Calculated properties

Calculations on the band of the rock of CH3 bonded to C (mixed with the twist of CH2 bonded to C and Zn; the 3rd highest in wavenumber of 4 such; 3 modes per cell) at the reacting site after the step ZnEt2 → ZnEt* + Et* on Ru(0001), with a quarter layer of O in hcp hollows (2×2) (1.0 nm² cell) with r2SCAN+rVV10 (remark: such values missed their lab check in r2SCAN+rVV10; the product may have lower forms) yield a harmonic wavenumber of the band's lowest mode of 912 cm-1 and a harmonic wavenumber of the band's highest mode of 959 cm-1.
With PBEsol on r2SCAN geometries, we obtain for niobium-site tin in diniobium nitride (P-31m) (chemical potentials bounded by the elemental phases or spontaneous vacancy formation, competing compounds not considered) (remark: not checked against measurements) a solution energy (Nb-rich, Sn from bulk Sn) of 3.13 eV and a solution energy (N-rich, Sn from bulk Sn) of 1.52 eV.
With PBEsol on HSE06 geometries, we obtain for Tc on Al's site in alpha-Al2O3 (R-3c) (charge +3, spin 1/2, about C1 symmetry, nucleus: O with 1 Tc at 1.84 Å and 3 Al at 1.93 to 2.16 Å, 1.84 Å from the atom with the most spin) an isotropic ¹⁷O hyperfine coupling a of -1.08 MHz, an axial ¹⁷O hyperfine coupling b (A∥ = a + 2b) of -14.6 MHz, a quadrupole coupling eQVzz/h of ¹⁷O of -2.47 MHz and a net spin on the atom (in its Voronoi cell) of 0.081 electrons.
With DFT-r2SCAN, we obtain for a Zn atom (bonded to 5 O; 2.49 Å from the defect) at interstitial H (charge +1; as a hydroxyl; nearest metals Zn at 2.4 Å, Zn at 2.5 Å, Zn at 2.5 Å, In at 2.6 Å and In at 2.7 Å) in amorphous In-Ga-Zn-O (In:Ga:Zn = 5:1:3) (remark: such values missed their lab check; a learned potential made the glass; the structure isn't a minimum in HSE06; includes a lasting rearrangement of the glass; the sign means little, as η is near 1) a quadrupole coupling C_Q of ⁶⁷Zn of -13.4 MHz and a field-gradient asymmetry η of 0.99.
With r2SCAN+rVV10, we obtain for lone cadmium atom on a free-standing one-layer InSe membrane with one missing Se atom in the top face (remark: this method missed its lab check) an energy relative to the free atom (at the transition state for passing through) of 0.90 eV, an energy relative to bulk Cd (at the transition state for passing through) of 2.23 eV and an energy relative to an adatom on the pristine sheet (at the transition state for passing through) of 1.09 eV.
With r2SCAN+rVV10, we obtain for the band of the bend of OH bonded to Si (mixed with the Si-O stretch of OH bonded to Si; the 4th highest in wavenumber of 4 such; one mode per cell) at the reacting site after the step O-H* + Hf(NMe2)4 → O-Hf(NMe2)3* + HNMe2 on 4H-SiC(0001) slab with one OH adsorbed on every first-layer Si atom (1.0 nm² supercell) (remark: not checked against measurements; an idealized termination; the product may have lower forms) an infrared intensity (per cell, field normal to the surface) of 0.9 km/mol.
With DFT-HSE06, we obtain for a N3≡Ga• dangling bond near the SiO2/GaN polar-face interfaces (0.7 Å into the GaN from interface 1, the Ga face, (0001), of GaN against SiO2, total charge 0, reaction: Ga• + HCl → Ga-Cl + H) (remark: one path at one site in one model; the released atom ends up bonded, not free; an end point may not be fully relaxed; the climb out of an intermediate well exceeds this barrier; more than one step, with one saddle converged; not checked against measurements) a reverse barrier of 0.29 eV.
With HSE06-D3(BJ)//r2SCAN+rVV10, we obtain for the reaction N-H* + N-Ga(NH2)2* → (N)2Ga(NH2)* + NH3 (condensation; following N-H* + GaMe3 → N-GaMe2* + CH4 and then N-GaMe2* + NH3 → N-GaMe(NH2)* + CH4 and then N-GaMe(NH2)* + NH3 → N-Ga(NH2)2* + CH4; the grafted Ga is bonded to one N and one NH2 of the surface) on NH2/NH-terminated β-Si3N4(0001) (6.0 and 6.0 nm⁻², respectively) (1.50 nm² surface cell) a theoretical gap of the thin slab with its surface states (before the step) of 4.24 eV, a highest occupied level of the slab (before the step, relative to vacuum) of -5.10 eV, a lowest unoccupied level of the slab (before the step, relative to vacuum) of -0.86 eV, a theoretical gap of the thin slab with its surface states (after the step, with any gaseous product gone) of 4.24 eV, a highest occupied level of the slab (after the step, with any gaseous product gone, relative to vacuum) of -5.16 eV and a lowest unoccupied level of the slab (after the step, with any gaseous product gone, relative to vacuum) of -0.92 eV.
With RPBE on rescaled r2SCAN geometries, we obtain for a free-standing 1.35 nm diameter [2-1-10] nanowire of Al3Ir (P63/mmc) (40 atoms per repeat, as Al30Ir10) (remark: this method missed its lab check on elements' work functions) a work function of 4.33 eV.
Calculations on the thermal ALD recipe for CoSi on CoSi(100) (Co/Si termination, pulse 1: CpCo(CO)2, pulse 2: Si3H8) (doses: 10 Pa for 2 s then 100 Pa for 10 s, with 5 s purges) with a mean-field microkinetic model on r2SCAN+rVV10//rev-vdW-DF2 (worse than guessing on published processes) (remark: this model missed its lab check; growth from the precursor alone may be false; the model has no sink for the precursor's carbon, so any that stays limits growth; the slab's lower magnetic state isn't used; no growth of CoSi; that may be false, as this functional puts deposition too far uphill) yield a net Co growth per cycle (100 °C) of 0.00 atoms/nm² and a net Si growth per cycle (100 °C) of 0.00 atoms/nm².
With PBEsol ΔSCF on r2SCAN+rVV10 geometries, we obtain for a surface Pd atom (bonded to H and 9 Pd, and to Si of the adsorbate; 0.1 Å above the adsorbate-free surface's top heavy atom) beside reacted SiH(NMe2)3 (split into C6H18N3Si (on Pd) and H (on Pd)) on clean Pd(111) (at a coverage of 0.95/nm²) (remark: its lab check passed, but had no case like this; other products may be lower) a core-level Pd 3d5/2 binding energy (from the Fermi level, calibrated to one measured line) of 335.96 eV and a core-level Pd 3d5/2 binding-energy shift (relative to the substrate's own line) of 0.88 eV.
With r2SCAN on HSE06 geometries, we obtain for hafnium-site lanthanum in hafnon (hafnium silicate) (charge 0, spin 1/2, about C1 symmetry, nucleus: Hf with 8 O at 2.03 to 2.30 Å, 2.09 Å from the atom with the most spin) (remark: the defect's images may have set the spin's place; the isotropic part lacks core polarization) an isotropic ¹⁷⁷Hf hyperfine coupling a of -15.8 MHz and an axial ¹⁷⁷Hf hyperfine coupling b (A∥ = a + 2b) of -0.54 MHz.